| crystal | space group | system | experimental value | method | remark | result |
|---|---|---|---|---|---|---|
| monoclinic Co4 Si4 Ti1 Zr1 | C2/m, no. 12 | - | - | MACE-MPA-0 (machine-learned potential) | - | lowest optical phonon at the zone centre (negative if imaginary) 108.7 cm⁻¹ |
| trigonal Ga1 In1 Sb2 | P3m1, no. 156 | +1% uniaxial deformation along [112̄0] | - | DFT-PBEsol | - | lowest optical phonon at the zone centre (negative if imaginary) 29.85 cm⁻¹ |
| orthorhombic Al3 As1 In2 Sb4 | Imm2, no. 44 | - | - | MACE-MPA-0 (machine-learned potential) | - | lowest optical phonon at the zone centre (negative if imaginary) 39.29 cm⁻¹ |
| orthorhombic B6 Fe4 Ir4 La3 | Fmm2, no. 42 | - | - | SevenNet-0 (machine-learned potential) | - | lowest optical phonon at the zone centre (negative if imaginary) 64.59 cm⁻¹ |
| trigonal Ir1 Te2 | P3̄m1, no. 164 | - | - | PET-OMat-S (machine-learned potential) | - | lowest optical phonon at the zone centre (negative if imaginary) 114.8 cm⁻¹ |
| trigonal Ga9 La2 Sc1 | P3̄m1, no. 164 | - | - | PET-OMAD-S (machine-learned potential) | - | lowest optical phonon at the zone centre (negative if imaginary) 56.16 cm⁻¹ |
| cubic Hg1 Li3 | Fm3̄m, no. 225 | - | - | PET-OMat-S (machine-learned potential) | - | lowest optical phonon at the zone centre (negative if imaginary) 155.9 cm⁻¹ |
| Cr3MoO12 | R-3 | - | - | PET-OMAD-S (machine-learned potential) | - | lowest optical phonon at the zone centre (negative if imaginary) -525.6 cm⁻¹ |
| As1 In1 | - | (001) in-plane biaxial strain of +2% | - | DFT-PBE | - | lowest optical phonon at the zone centre (negative if imaginary) 195.4 cm⁻¹ |
| monoclinic As1 Ga4 P1 Sb2 | Pm, no. 6 | - | - | PBE+D3 | doubtful: the cell isn't fully relaxed | lowest optical phonon at the zone centre (negative if imaginary) -105.8 cm⁻¹ |
| tetragonal O9 Sr3 Ti2 Zr1 | P4/mmm, no. 123 | - | - | DFT-PBEsol | - | lowest optical phonon at the zone centre (negative if imaginary) -187.3 cm⁻¹ |
| cubic Ag1 Au1 Mg2 | Fm3̄m, no. 225 | - | - | DFT-PBEsol | - | lowest optical phonon at the zone centre (negative if imaginary) 78.85 cm⁻¹ |
| tetragonal WSi₂ | - | (001) in-plane biaxial strain of -2.4% | - | PW91 | - | lowest optical phonon at the zone centre (negative if imaginary) 276.3 cm⁻¹ |
| BaHg2P2 | P-3m1 | - | - | DFT-PBEsol | - | lowest optical phonon at the zone centre (negative if imaginary) 43.30 cm⁻¹ |
| rhombohedral Ga1 S1 | R3̄m, no. 166 | - | - | DFT (LDA) | - | lowest optical phonon at the zone centre (negative if imaginary) 72.91 cm⁻¹ |
| InGaPAs | P3m1 | - | - | DFT (LDA) | - | lowest optical phonon at the zone centre (negative if imaginary) 53.36 cm⁻¹ |
| 4H-GaSe | - | (0001) in-plane biaxial strain of +2.4% | - | r²SCAN+D3(BJ)-ATM | - | lowest optical phonon at the zone centre (negative if imaginary) 12.11 cm⁻¹ |
| rhombohedral Ga1 In1 O3 | R32, no. 155 | - | - | DFT-PBEsol | - | lowest optical phonon at the zone centre (negative if imaginary) 129.5 cm⁻¹; mean electronic relative permittivity 4.782; long-wavelength refractive index (mean over directions) 2.187 |
| orthorhombic Pb3 S2 Se2 Sn1 | Pmmm, no. 47 | - | - | DFT-PBE | - | lowest optical phonon at the zone centre (negative if imaginary) -82.36 cm⁻¹ |
| SnSi3C4 | P3m1 | -1.5% biaxial strain in the (0001) plane | - | DFT-PBEsol | - | lowest optical phonon at the zone centre (negative if imaginary) 112.7 cm⁻¹; mean electronic relative permittivity 7.805 |
| tetragonal N2 Sc1 Y1 | P4/mmm, no. 123 | +2% uniaxial deformation along [110] | - | DFT (LDA) | - | lowest optical phonon at the zone centre (negative if imaginary) -188.0 cm⁻¹ |
| marcasite-type RuSb₂ | - | (001) in-plane biaxial strain of -1.2% | - | DFT-PBE | - | lowest optical phonon at the zone centre (negative if imaginary) 87.52 cm⁻¹ |
| tetragonal Al2 As1 Sb1 | P4̄m2, no. 115 | - | - | DFT (LDA) | - | lowest optical phonon at the zone centre (negative if imaginary) 75.90 cm⁻¹ |
| ceria (CeO2) | Fm-3m | +1% biaxial strain in the (001) plane | unstrained CeO2 (fluorite, Fm-3m): electronic permittivity 5.31, refractive index 2.2 (infrared) | DFT-PBEsol | - | lowest optical phonon at the zone centre (negative if imaginary) 268.0 cm⁻¹; mean electronic relative permittivity 7.887; long-wavelength refractive index (mean over directions) 2.808 |
| tetragonal O6 Te1 W1 | P4mm, no. 99 | - | - | PET-OMat-S (machine-learned potential) | doubtful | lowest optical phonon at the zone centre (negative if imaginary) 65.75 cm⁻¹ |
| tetragonal O6 Sn1 Sr1 Ti2 | P4mm, no. 99 | - | - | DFT-PBE | - | lowest optical phonon at the zone centre (negative if imaginary) -55.32 cm⁻¹; mean electronic relative permittivity 5.841; long-wavelength refractive index (mean over directions) 2.417; birefringence (extraordinary less ordinary index) -0.212 |
| Sc3Y3AlN7 | Cm | - | - | PET-MAD-S 1.6 (machine-learned potential) | - | lowest optical phonon at the zone centre (negative if imaginary) 116.1 cm⁻¹ |
| cubic C5 Si3 | P4̄3m, no. 215 | (001)-plane biaxial strain: -2.25%, cell clamped out of plane | - | WC | - | lowest optical phonon at the zone centre (negative if imaginary) 378.1 cm⁻¹ |
| trigonal Mg4 Se3 Te1 | P3m1, no. 156 | +1.6% [11̄00] uniaxial strain, lateral dimensions fixed | - | DFT-PBEsol | - | lowest optical phonon at the zone centre (negative if imaginary) 33.86 cm⁻¹; mean electronic relative permittivity 5.015; long-wavelength refractive index (mean over directions) 2.239 |
| S1 Se1 Sn1 | - | nanosheet, +1.6% in-plane biaxial strain | - | DFT-PBE | - | lowest optical phonon at the zone centre (negative if imaginary) 124.8 cm⁻¹ |
| trigonal Mo1 N2 Ru1 | P3̄m1, no. 164 | - | - | revPBE | - | lowest optical phonon at the zone centre (negative if imaginary) -126.0 cm⁻¹ |
| CuLi2F3 | I4/mmm | - | - | PET-MAD-S 1.6 (machine-learned potential) | doubtful: it relaxed to a cell whose proportions differ from the given one's by over 8% | lowest optical phonon at the zone centre (negative if imaginary) -83.50 cm⁻¹ |